Computed values

Formula	System	Method	Remark	Result
4H-SiC	(F$_{C}$–V$_{C}$) defect complex, 4H polytype, charge +2, spin 1/2, on the quasi-cubic site of C and the quasi-cubic site of C, about C1 symmetry, nucleus: Si with 4 C at 1.88 to 1.89 Å, 6.26 Å from the atom with the most spin	HSE06	-	net unpaired spin inside the atomic Voronoi polyhedron 0.013 electrons; integrated s spin density inside the atomic PAW sphere 0.002 electrons; p-orbital spin population in the atom's PAW sphere 0.006 electrons; N$_d$↑ − N$_d$↓ in the atom's PAW sphere 0.002 electrons
amorphous oxide with a metal composition of In:Ga:Zn = 2:1:1	O atom (bonded to 3 In; 1.53 Å from the defect) at interstitial H (charge +1; as a hydroxyl; nearest metals Zn at 2.4 Å, Ga at 2.5 Å, In at 2.6 Å, In at 2.7 Å and In at 2.7 Å)	LAK on r2SCAN geometries	such values missed their lab check; a learned potential made the glass	¹⁷O quadrupolar coupling constant C_Q 3.21 MHz
elementary step cyclo[C(CHC)CH(O)CHCHCHCH]* + O* -> cyclo[C(CHC)CH(O)CHCCHCH]* + OH* on the Ru(10$\bar{1}$1) surface	-	rev-vdW-DF2	this method missed its lab check	activation energy relative to the separately adsorbed reactants 1.47 eV
aqueous cleavage of the B-O bond of [B(OH)F2-OSiH3]⁻ (a cluster model of borosilicate glass) by water	3 further explicit waters, in pure water, dissociative path	DLPNO-CCSD(T)/CBS//B3LYP-D4 plus ωB97M-V/SMD solvation	this method missed its lab check	relative Gibbs energy of the pre-reactive complex (25 °C, separated reactants as zero) 17.3 kJ/mol; G(intermediate) − G(separated reactants) at 25 °C (bond cleaved, no new bond in its place) 89.6 kJ/mol; ΔG of the product complex vs. separated reactants (25 °C) 26.5 kJ/mol
clean GaAs(110)	Zn atom (in C2H5Zn; bonded to C, and to As of the surface) of reacted ZnEt2 (split into C2H5Zn (on As) and C2H5 (on Ga)), adsorbed at a surface density of 0.74 × 10¹⁴ per cm²	HSE06 ΔSCF on r2SCAN+rVV10 geometries	not checked against measurements; other products may be lower	core-level Zn 2p3/2 binding-energy shift (relative to Zn bonded to 2 C in gaseous ZnEt2) -1.01 eV
gaseous Rh(OMe)3	name: trimethoxorhodium	ωB97M-V//ωB97X-D3(BJ)	-	singlet–triplet splitting ΔE$_{ST}$ (triplet minus singlet, no ZPE) 0.38 eV
wurtzite ZnO	Li$_{Zn}$, net spin moment: 1 μB for charge 0, 0 μB for charge -1	HSE06	this level is far from its measurements	mass-weighted lattice relaxation ΔQ between the 0 and -1 charge states 2.57 amu^½ Å; maximum ionic displacement between the 0 and -1 charge states 0.31 Å
gas-phase dissociative ionization e⁻ + InH2(OiPr) → InH2 + OiPr⁺ (rearranged) + 2 e⁻	-	PBE0-D3(BJ)//ωB97X-D3(BJ)	not checked against measurements	thermochemical onset at 0 K 8.86 eV